Simulation summary

AlAs (F-43m) with Mg on 3.12% of the Al sites (6.8×10²⁰ cm⁻³), periodic array of neutral dopants, at the undoped r2SCAN lattice by DFT-r2SCAN (remark: the same calculation in HSE06 missed its lab check) → change from spin-orbit coupling in the optical effective mass (undoped host with as many holes in rigid bands) 25 %
MgZnO<sub>2</sub> (Pmc2₁) with 12.5% Si substitution for Mg (2.6×10²¹ cm⁻³), ordered alloy host at its undoped r2SCAN lattice constants, with a periodic neutral impurity array by DFT-r2SCAN (remark: the same calculation in HSE06 missed its lab check) → change from spin-orbit coupling in the optical effective mass (undoped host with as many electrons in rigid bands) 0.0 %
F-43m GaP containing 7.7×10²⁰ cm⁻³ of Cd_Ga defects (3.12% of Ga sites), periodic dopants in the neutral charge state, lattice vectors of the r2SCAN-relaxed undoped host by DFT-r2SCAN (remark: the same calculation in HSE06 missed its lab check) → change from spin-orbit coupling in the optical effective mass (undoped host with as many holes in rigid bands) 5 %
BAs (F-43m) with S on 3.12% of the As sites (1.1×10²¹ cm⁻³), periodic array of neutral dopants, at the undoped r2SCAN lattice by DFT-r2SCAN (remark: the same calculation in HSE06 missed its lab check) → change from spin-orbit coupling in the optical effective mass (undoped host with as many electrons in rigid bands) 0.0 %
2H-MoSe2 (P63/mmc) with Cl on 1.56% of the Se sites (5.0×10²⁰ cm⁻³), bulk layered crystal, periodic array of neutral dopants, at the undoped r2SCAN+rVV10 lattice, site symmetry 3m by r2SCAN on r2SCAN+rVV10 geometries (remark: the same calculation in HSE06 missed its lab check; another form is close in energy, and other methods may prefer it) → change from spin-orbit coupling in the optical effective mass (undoped host with as many electrons in rigid bands) -1 %
F-43m InAs containing 5.6×10²⁰ cm⁻³ of Hf_In defects (3.12% of In sites), periodically repeated neutral impurities, r2SCAN+rVV10 lattice of the pure host by DFT-r2SCAN (remark: the same calculation in HSE06 missed its lab check; dopant states pin the Fermi level, so the carrier count is an estimate) → change from spin-orbit coupling in the optical effective mass (undoped host with as many electrons in rigid bands) -1 %
InAlP<sub>2</sub> in the P-4m2 structure with 12.5% Si occupancy of the Al sublattice (1.4×10²¹ cm⁻³), ordered alloy host at its undoped r2SCAN lattice constants, with a periodic neutral impurity array by DFT-r2SCAN (remark: the same calculation in HSE06 missed its lab check) → change from spin-orbit coupling in the optical effective mass (undoped host with as many electrons in rigid bands) 1 %
GaAlAs<sub>2</sub> in the P-4m2 structure with 6.25% C occupancy of the As sublattice (1.4×10²¹ cm⁻³), ordered alloy host at its undoped r2SCAN lattice constants, with a periodic neutral impurity array by DFT-r2SCAN (remark: the same calculation in HSE06 missed its lab check) → change from spin-orbit coupling in the optical effective mass (undoped host with as many holes in rigid bands) 19 %
heavily sulfur-doped InN (P63mc, 6.25% of the nitrogen replaced, 2.0×10²¹ dopant atoms/cm³), periodic dopants in the neutral charge state, lattice vectors of the r2SCAN-relaxed undoped host by DFT-r2SCAN (remark: the same calculation in HSE06 missed its lab check) → change from spin-orbit coupling in the optical effective mass (undoped host with as many electrons in rigid bands) 0.0 %